Computed values

TaNb2V2Mo (No. 65) was studied in MACE-MPA-0 (machine-learned potential), where its bulk modulus equals 198 GPa.

Within HSE, NiGe2 (No. 58) is found to have a bulk modulus of 123 GPa.

Hf4PdAl (I422) was studied in GGA-PBEsol, where its bulk modulus equals 131 GPa.

Ba2Bi2O2Se3 (No. 12) was studied in GGA-PBEsol, where its bulk modulus equals 42 GPa.

Ba2Mg3Al (No. 166) was studied in HSE, where its bulk modulus equals 26 GPa.

Within GGA-PBEsol, FrRbK2OCl2 (I4mm) is found to have a bulk modulus of 16 GPa.

Within r²SCAN, Pd2Si (No. 139) is found to have a bulk modulus of 176 GPa.

Within MACE-MPA-0+D3(BJ) (machine-learned potential), Bi3SbO2S4 (No. 8) is found to have a bulk modulus of 45 GPa.

BaMgAgBi (F-43m) was studied in GGA-PBEsol, where its bulk modulus equals 39 GPa.

Mg4NiCu (No. 97) was studied in GGA-PBEsol, where its bulk modulus equals 64 GPa.

Within GGA-PBEsol, WPdCo (No. 63) is found to have a bulk modulus of 284 GPa.

Ga4AlP4As (No. 44) was studied in GFN1-xTB (tight binding), where its bulk modulus equals 67 GPa.

RuNiCuAl3 (P4mm) was studied in GGA-PBEsol, where its bulk modulus equals 168 GPa.

MgGa2SeSTe2 (No. 1) was studied in MACE-MPA-0 (machine-learned potential), where its bulk modulus equals 32 GPa.

Within MACE-MPA-0 (machine-learned potential), MgLaPdSi2 (No. 119) is found to have a bulk modulus of 95 GPa.

Ca2Ag8ZnHg (No. 187) was studied in PET-MAD-S 1.6 (machine-learned potential), where its bulk modulus equals 66 GPa.

CaZrIr2 (No. 123) was studied in MACE-MPA-0 (machine-learned potential), where its bulk modulus equals 117 GPa.

Within rVV10, GaSc3Se3Te3 (Pm) is found to have a bulk modulus of 30 GPa.

CdBi2Te2Se2 (C2) was studied in GGA-PBEsol, where its bulk modulus equals 37 GPa.

Within MACE-MPA-0 (machine-learned potential), Ir2Rh3Al5 (No. 123) is found to have a bulk modulus of 224 GPa.

Within GGA-PBEsol, B5N4As (No. 82) is found to have a bulk modulus of 292 GPa.

Within PET-OMAD-S (machine-learned potential), HfVPt2 (No. 74) is found to have a bulk modulus of 190 GPa.

Within SevenNet-l3i5 (machine-learned potential), K3In2GaO6 (C2/m) is found to have a bulk modulus of 86 GPa.

Ba2MgAl2As4 (C2/m) was studied in GGA-PBEsol, where its bulk modulus equals 49 GPa.

Within PET-OMat-S (machine-learned potential), HfAuAgZn (No. 216) is found to have a bulk modulus of 124 GPa.

Within GGA-PBEsol, AgInAu2Sn2 (R3m) is found to have a bulk modulus of 82 GPa.

Within GGA-PBEsol, HfVGa (Imma) is found to have a bulk modulus of 150 GPa.

Mg4ZnCdS6 (No. 12) was studied in GGA-PBEsol, where its bulk modulus equals 82 GPa.

Within r²SCAN, Li3WO3F3 (No. 146) is found to have a bulk modulus of 68 GPa.

ZrAuGa2 (P4/mmm) was studied in GGA-PBEsol, where its bulk modulus equals 130 GPa.

Ga2Te5 (No. 87) was studied in PET-OMAD-S (machine-learned potential), where its bulk modulus equals 22 GPa.

Within HSE, BaTaP2 (No. 166) is found to have a bulk modulus of 92 GPa.